* LaCmBr₃Cl₃ (space group P-6), +1.5% uniaxial strain parallel to [11-20]: PBEsol net magnetic moment μ 0.88 μB/atom
* Mo₂CrC₂ (space group R-3m), in the VMo₂C₂ lattice: PBEsol net magnetic moment μ 0.21 μB/atom